Calculated properties

| Formula | System | Functional | Remark | Isotropic ¹¹⁵In hyperfine coupling [MHz] | Principal ¹¹⁵In hyperfine value (smallest in size) [MHz] | Principal ¹¹⁵In hyperfine value (middle in size) [MHz] | Principal ¹¹⁵In hyperfine value (largest in size) [MHz] |
|---|---|---|---|---|---|---|---|
| amorphous InGaZnO4 with a low mass density of 4.75 g cm⁻³ | In atom (neighbours O at 2.09, 2.11, 2.14, 2.14 and 2.29 Å; nearest metal Ga at 3.08 Å; 3.02 Å from the defect) at an O vacancy (charge +1; the missing O was bonded to 1 Ga and 2 Zn; nearest metals Ga at 1.8 Å, Zn at 2.6 Å, Zn at 2.8 Å, In at 3.0 Å and Ga at 3.7 Å) | HSE06 on r²SCAN geometries | not checked against measurements; a learned potential made the glass; this method's Ga and In couplings were 30 to 70% too small in two measured radicals; the isotropic part lacks core polarization; this form is never the stable one in HSE06 | -16.5 | -13.3 | -17.4 | -18.9 |